First-principles data

With HISS, we obtain for interstitial O near the interface of SiO2 on the polar faces of Al0.25Ga0.75N (0.3 Å into the amorphous SiO2 from interface 2, the N face, (000-1), of Al0.25Ga0.75N against SiO2, bonded to 1 Ga + 1 O + 1 Si at charge +2, bonded to 1 Ga + 1 Si at charge -2) (remark: one site in one model; a metastable level in HSE06; the defect moves or rebonds away from this site; its depth differs with its charge; the same calculation in HSE06 missed its lab check) an ε(0/-1) − E_VBM, Al0.25Ga0.75N of 3.39 eV. With HISS, we obtain for an interstitial H atom near the interface of Al2O3 with Al0.25Ga0.75N(0001) (z = 0.9 Å into the Al0.25Ga0.75N from interface 2, Al0.25Ga0.75N N face (000-1) against Al2O3, coordination 1 N (q = +1) and 2 Al (q = -1)) (remark: one site in one model; its depth differs with its charge; the same calculation in HSE06 missed its lab check) an ε(+1/-1) − E_VBM, Al0.25Ga0.75N of 3.81 eV. Calculations on an N vacancy decorated with 2 H atoms in the interfacial region of Si3N4 on the polar faces of Al0.25Ga0.75N (Al0.25Ga0.75N side of interface 1 with Si3N4 (Al0.25Ga0.75N(0001), metal polarity), distance 1.4 Å) with r²SCAN (remark: one site in one model; one charge is only metastable; its depth differs with its charge; the same calculation in HSE06 missed its lab check) yield an ε(+1/0) − E_VBM, Al0.25Ga0.75N of 3.06 eV.